{"formula": "Ti6Pt7Al16", "sg": "Fm-3m", "case": "Co substituting for Pt (site 1 of 2), 1 in 7", "xc": "DFT-r2SCAN", "lattice constant a [Å]": 12.08, "mean distance from the doped site to its 8 nearest neighbours [Å]": 2.425, "change in volume per atom [%]": -1.911}
{"formula": "Ga11NbSe18", "sg": "P1", "xc": "DFT-r2SCAN", "largest spin moment on one atom [μB]": 1.221}
{"formula": "perovskite O3RuY", "case": "(100) surface plane, film thickness 11.6 Å", "xc": "DFT-PBEsol", "net magnetic moment [μB/atom]": 0.00}
{"formula": "HNSr", "sg": "Cmcm", "case": "(100) surface plane, film thickness 12.9 Å", "xc": "DFT-PBEsol", "ionization energy [eV]": 2.24}
{"formula": "LiNbOsSn", "sg": "F-43m", "case": "(110) surface plane, film thickness 13.4 Å", "xc": "DFT-PBEsol", "surface energy [J/m2]": 2.16}
{"formula": "BaO6RhTe", "sg": "P312", "case": "(11-20) surface plane, film thickness 5.2 Å", "xc": "HISS", "net magnetic moment [μB/atom]": 0.11}
{"formula": "L12 FePd3", "xc": "DFT-r2SCAN", "density of states within about 0.4 eV of the Fermi level [states/eV per atom]": 0.727, "spin polarisation near the Fermi level [%]": -43.32, "largest spin moment on one atom [μB]": 3.582, "measured": "ordered moment 2.7 μB (Cu3Au type, for Fe)"}
{"formula": "IrLaMgSi2", "sg": "I-4m2", "xc": "MACE-MPA-0 (machine-learned potential)", "elastic constant C44 [GPa]": 77.35, "Poisson's ratio (Hill average)": 0.278, "longitudinal speed of sound in a polycrystal [km/s]": 5.248, "transverse speed of sound in a polycrystal [km/s]": 2.911, "elastic Debye temperature [K]": 363.1}
{"formula": "ordered Zr0.5Ti0.5S0.5Se1.5", "sg": "P1", "xc": "r2SCAN+D3(BJ)", "remark": "doubtful: so small a gap may close between the k-points", "calculated band gap [eV]": 0.08}
{"formula": "ordered W0.5Mo0.5S1.5Se0.5", "sg": "Pmn2_1", "xc": "r2SCAN+D3(BJ)", "hole mass (harmonic mean over directions) [m_e]": 0.743}
{"formula": "V5Al", "sg": "Cmmm", "case": "(100) surface, 4.3 Å film", "xc": "DFT-r2SCAN", "mean distance to the nearest neighbour [Å]": 2.438, "distance between the film's outermost nuclei [Å]": 2.295, "shortest distance between two atoms [Å]": 2.376}
{"formula": "RuW8", "sg": "I4/mmm", "case": "(100) surface plane, film thickness 9.4 Å", "xc": "DFT-r2SCAN", "density of states within about 0.2 eV of the Fermi level [states/eV per atom]": 0.885}
{"formula": "Al2C2Hf3Nb", "sg": "P3m1", "case": "(11-20) surface plane, film thickness 8.0 Å", "xc": "DFT-PBEsol", "density of states within about 0.2 eV of the Fermi level [states/eV per atom]": 0.624}
{"formula": "Al2C3Ti4W", "sg": "R3m", "case": "neutral W_Al (next to 6 Al and 6 Ti), simulation box of 40 atoms", "xc": "DFT-PBEsol", "density of states within about 0.4 eV of the Fermi level [states/eV per atom]": 0.438}
{"formula": "CoHfIn5", "sg": "P4/mmm", "case": "Al_In (12-fold site), sublattice concentration 1/20", "xc": "rev-vdW-DF2", "remark": "doubtful: it includes the strain energy of another functional's geometry", "substitution energy [eV]": -0.17}
{"formula": "I6Rb2Ru", "sg": "Fm-3m", "case": "(111) surface plane, film thickness 12.7 Å", "xc": "HISS", "largest spin moment on one atom [μB]": 1.887}
{"formula": "GdLuO3", "sg": "Pnma", "xc": "DFT-HSE06", "net magnetic moment [μB/atom]": 1.40}
{"formula": "ilmenite-type MgO3Ti", "case": "Co_Ti, sublattice concentration 1/8", "xc": "DFT-HSE06", "substitution energy [eV]": 7.99}
{"formula": "As2Cs2In2O", "sg": "C2/m", "xc": "DFT-PBEsol", "formation energy [eV/atom]": -0.77}
{"formula": "CoSn4", "sg": "I41/acd", "case": "(110) surface, 8.7 Å film", "xc": "HSE12", "remark": "doubtful: it includes the strain energy of another functional's geometry", "surface energy [J/m2]": 0.71}
{"formula": "MnNSiY", "case": "slab cut parallel to the (100) plane, approximately 7 Å thick, indexed in the ordered unit cell, with Fe on the outermost Mn sites", "xc": "DFT-HSE06", "calculated band gap [eV]": 0.00}
{"formula": "C3HfNb4", "sg": "P6_3/mmc", "case": "Zr_Hf, with 16.7% zirconium", "xc": "DFT-r2SCAN", "lattice constant a [Å]": 3.152, "lattice constant c [Å]": 25.57, "mean distance from the doped site to its 12 nearest neighbours [Å]": 3.157, "change in volume per atom [%]": 0.125}
{"formula": "AgCu5Zn4", "sg": "P4/mmm", "case": "(101) surface plane, film thickness 5.7 Å", "xc": "DFT-PBEsol", "remark": "doubtful: the k-mesh, or the interpolation on it, may be too coarse", "density of states within about 0.2 eV of the Fermi level [states/eV per atom]": 0.354}
{"formula": "Pt3Ni5Ge5Si3", "sg": "Cm", "case": "neutral Ni-on-Ge antisite (site 2 of 4), 32-atom cell", "xc": "DFT (LDA)", "remark": "doubtful: the average over energy may be far from the value at the Fermi level itself, and can even change the other way", "density of states within about 0.4 eV of the Fermi level [states/eV per atom]": 0.447}
{"formula": "FeHfNiZr5", "sg": "Fmm2", "xc": "DFT-r2SCAN", "density of states within about 0.4 eV of the Fermi level [states/eV per atom]": 0.944, "spin polarisation near the Fermi level [%]": -10.50, "largest spin moment on one atom [μB]": 1.336}
{"formula": "AlS3Y4", "sg": "Cmmm", "case": "P_S (site 2 of 2), sublattice concentration 1/12", "xc": "DFT-r2SCAN", "density of states within about 0.4 eV of the Fermi level [states/eV per atom]": 0.319}
{"formula": "Sc3SeTe", "sg": "P2_1/m", "xc": "DFT-r2SCAN", "formation energy [eV/atom]": -1.21}
{"formula": "Pd2B", "sg": "Pnnm", "case": "(010) surface, 7.6 Å film", "xc": "optB88-vdW", "remark": "doubtful", "density of states within about 0.2 eV of the Fermi level [states/eV per atom]": 0.315}
{"formula": "ordered Sn0.4Ge0.6S0.2Se0.8", "sg": "Cm", "case": "neutral V_Ge (site 3 of 3), vs. pure elements, 30 atoms/cell", "xc": "DFT (LDA)", "remark": "doubtful: it includes the strain energy of another functional's geometry", "formation energy [eV]": 0.62}
{"formula": "GaNiPdTi", "sg": "F-43m", "case": "(110) surface plane, film thickness 6.4 Å", "xc": "DFT-r2SCAN", "density of states within about 0.2 eV of the Fermi level [states/eV per atom]": 0.580}
{"formula": "CrRh5", "sg": "Cmmm", "case": "(010) surface, 11.2 Å film", "xc": "DFT-r2SCAN", "calculated band gap [eV]": 0.00}
{"formula": "K2PdTe2", "sg": "Immm", "xc": "HSE12", "calculated band gap [eV]": 1.08}